First-principles data

Q: What does r²SCAN give for a Zn atom (bonded to 4 O; 3.26 Å from the defect) at an O vacancy (charge 0; the missing O was bonded to 2 In and 1 Zn; nearest metals In at 1.6 Å, In at 1.7 Å, Zn at 2.2 Å, Ga at 3.2 Å and Zn at 3.3 Å) in amorphous InGaZnO4 of low density (5.24 g/cm³) (remark: such values missed their lab check; a learned potential made the glass)?
A: The quadrupole coupling C_Q of ⁶⁷Zn is 27.0 MHz and the field-gradient asymmetry η is 0.58.